Calculated properties

Formula	Space group	Functional	Formation energy from the elements [eV per atom]
ordered Sr0.5Ca0.5ScNO	Pm, monoclinic	DFT-PBEsol	-2.20